Compound & System & Functional & Mean distance to the nearest neighbour [Å] & Distance between the film's outermost nuclei [Å] & Shortest distance between two atoms [Å] \\
\hline
zircon-type HoVO$_{4}$ & (100) facet, 3.6 Å thick film & PBEsol & 1.799 & 2.520 & 1.691 \\